DFT results

[PBEsol] ZrO2 in Pbca, No. 61 (remark: without LO-TO splitting): ω_max(Γ) = 780 cm⁻¹ [observed: ZrO2 (monoclinic, P21/c): highest zone-centre phonon = 757 cm⁻¹ (highest Raman-active mode, Raman spectroscopy)]
[PET-MAD-S 1.6 (machine-learned potential)] BaPb3F8 in Pm-3m, No. 221: arithmetic mean of the Voigt and Reuss shear moduli = 25.29 GPa, E_VRH = 67.89 GPa, C11 = 107.0 GPa, C12 = 54.21 GPa, C44 = 24.58 GPa, largest normal-mode wavenumber at the simulation cell's Brillouin-zone center = 321.0 cm⁻¹
[r²SCAN+SOC] Ti3Cu4Si2 in P-62m, No. 189: cell volume per atom = 13.5 Å³ per atom
[vdW-DF3-opt2] Ti3N in R-3c, No. 167: electronic density of states near the Fermi level (within about 0.2 eV) = 0.813 states/eV per atom
[HSE06@PBE] CdCN2 in R-3m, No. 166, -0.75% uniaxial deformation along [1-100]: calculated smallest direct gap = 3.597 eV
[PBEsol] K2ZrTeO6 in Fm-3m, No. 225: arithmetic mean of the Voigt and Reuss shear moduli = 109.4 GPa, E_VRH = 268.3 GPa, C11 = 363.2 GPa, C12 = 63.83 GPa, C44 = 88.47 GPa
[PBEsol] CdInPS in R3m, No. 160, uniaxial strain ∥ [0001]: +2.4%, transverse dimensions constant: E_strain = 4.053 meV/atom, uniaxial stress (tension positive) = 2.605 GPa
[PET-MAD-S 1.6 (machine-learned potential)] Sc4Zr2ZnGaC2 in I4/mmm (remark: doubtful: the cell and its end members may not have kept one structure): E_mix (ref. Sc2ZrGaC and Sc2ZrZnC, both P4/mmm) = -2.760 meV/atom